First-principles data

- Mg5Se2Te3 (R-3m): DFT-LDA hole effective mass m_h* harmonically averaged over directions 0.349 m_0
- lonsdaleite (C): DFT (PBE) shear modulus (VRH average) 523.5 GPa, VRH Young's modulus 1120 GPa, elastic modulus C11 1182 GPa, elastic modulus C12 95.87 GPa, elastic modulus C13 14.02 GPa [expt.: C (diamond, Fd-3m): shear modulus = 533.4 GPa (isotropic average), Young's modulus = 1141 GPa (indenter tip)]